[HSE06] La6C2BiSb in Fm-3m: incompressibility = 67 GPa
[PBEsol] Rh2AgAu3Zn6 in I4mm: density of states within about 0.4 eV of the Fermi energy = 0.266 states/eV per atom, polycrystalline shear modulus in the Voigt-Reuss-Hill approximation = 42.02 GPa, Young's modulus E in the Hill approximation = 115.2 GPa, maximum phonon frequency at Γ (simulation cell) = 241.8 cm⁻¹, ΔH_mix relative to RhAu2Zn3 (P4/mmm) and RhAg2Zn3 (P4/mmm) = -7.103 meV per atom, ν_H = 0.371
[r2SCAN+rVV10] delafossite LaCuO2 in R-3m, P_Cu, site fraction 1/8: substitution energy = -0.54 eV
[optB88-vdW] zirconium fluoride, free-standing 2D crystal: ionization potential (IP) = 9.88 eV
[HSE06] CdC4N2H4Cl2 (100) in C2/m, slab thickness = 5.8 Å: electron affinity = 3.57 eV
[LDA] BaMgAsH in P3m1 (remark: doubtful: it includes the strain energy of another functional's geometry): ΔH_f = -0.91 eV per atom
[B1WC] stannite Ag2CdSnSe4, P_Se, site fraction 1/20: total spin moment per cell = 1 μ_B, maximum local spin moment = 0.213 μ_B
[vdW-DF-C09] Ta3Ni4 (100) in I4/mmm, slab thickness = 7.8 Å: work function φ = 3.61 eV
[HSE12s] TaMo3Se7Te in Cm, V_Se^× (site 3 of 7), cell size N_atoms = 24: density of states within about 0.4 eV of the Fermi energy = 0.167 states/eV per atom
[MS-B86bl] K3HWOS4 in Pmn21, I substituting for S (site 2 of 3), 1 in 16 (remark: doubtful: it includes the strain energy of another functional's geometry): substitution energy = 0.71 eV
[HSE06] MgZnC2N4 in I212121: mass per unit volume = 2.560 g/cc, mean NN distance = 1.422 angstrom, unit cell dimension a = 5.446 angstrom, cell parameter along the b axis = 8.935 angstrom, unit cell dimension c = 9.052 angstrom, average bond length from Zn to its 4 closest atoms = 2.025 angstrom
[r2SCAN] ScPtGaAl (110) in Cmc21, slab thickness = 11.5 Å: surface energy per unit area = 1.88 J m⁻²
[HSE06] Pd7CuAs2 (100) in I4/mmm, slab thickness = 5.9 Å (remark: doubtful: it includes the strain energy of another functional's geometry): surface energy per unit area = 1.07 J m⁻²
[r2SCAN+D3(BJ)-ATM] Pt2Pd in I4/mmm, (110) surface, 9.8 Å film: density of states within about 0.2 eV of the Fermi energy = 1.637 states/eV per atom
[SG4] tI32-BaGe3, C_i^×, 32-atom supercell, referenced to the pure elements (remark: doubtful: it includes the strain energy of another functional's geometry): formation energy E_f = 2.34 eV
[HSE06] Mo3VS3Se5 in P3m1: density of states within about 0.4 eV of the Fermi energy = 0.108 states/eV per atom, spin polarization P close to the Fermi level = 19.96 %, maximum local spin moment = 1.186 μ_B
[r2SCAN] Ti5Zn4Al in P4/mmm: density of states within about 0.4 eV of the Fermi energy = 0.531 states/eV per atom, spin polarization P close to the Fermi level = 8.07 %, maximum local spin moment = 0.865 μ_B
[PET-OMat-S+D3(BJ) (machine-learned potential)] Hf2PtNiSi2 in R3m (remark: without LO-TO splitting): highest-frequency Γ mode without LO–TO splitting = 326 cm⁻¹
[MS1] Sc3RuPt2, (10-10) film, about 12 Å thick ({211} on the underlying cubic axes), with Pd for the outermost Pt: density of states within about 0.2 eV of the Fermi energy = 0.511 states/eV per atom
[r2SCAN] SrRuZnP in P4/nmm: theoretical bandgap energy = 0.00 eV
[PBEsol] Ag2ZnSnO4 in Pc: ΔH_f = -0.90 eV per atom
[PBEsol] SiAsS, neutral As vacancy in a sheet, 36-atom cell, from the pure elements: formation energy E_f = 1.64 eV
[r2SCAN+D3(BJ)] platinum ditelluride in P63mc, free-standing 2D crystal, number of layers: 4: density of states within about 0.2 eV of the Fermi energy = 0.270 states/eV per atom
[r2SCAN] ZnIn5Te8 in C2, F_i^×, cell size N_atoms = 28: greatest distance moved by any host atom = 0.308 angstrom
[r2SCAN] YbCr2Si2 in I4/mmm: V/N = 15.6 Å³ per atom
[MVS] Al2C in P-3m1, (11-20) surface, 7.7 Å film: density of states within about 0.2 eV of the Fermi energy = 0.174 states/eV per atom
[PBEsol] MoIr8 (100) in I4/mmm, slab thickness = 16.3 Å: theoretical bandgap energy = 0.00 eV
[HSE06] Rb2CuAuCl2Br4 (100) in I4/mmm, slab thickness = 14.8 Å: ionization potential (IP) = 6.52 eV
[HSE06] In2PSb in C2: unit cell dimension a = 13.85 angstrom, cell parameter along the b axis = 6.208 angstrom, unit cell dimension c = 8.814 angstrom, mass per unit volume = 5.293 g/cc, mean NN distance = 2.629 angstrom, β (conventional cell) = 108.3 degrees
[LDA] stannite Cu2CdGeSe4 in I-42m: V/N = 22.1 Å³ per atom
[r2SCAN+D3(BJ)] Ca5MgS6 in C2/m: hole effective mass m_h* harmonically averaged over directions = 0.531 mₑ
[r2SCAN] Ga3BP4 in P-4m2, Cd_Ga (site 2 of 2), site fraction 1/12: unit cell dimension a = 3.661 angstrom, unit cell dimension c = 10.82 angstrom, average bond length at the dopant site (4 nearest neighbors) = 2.472 angstrom, ΔV_atom/V_atom = 1.128 %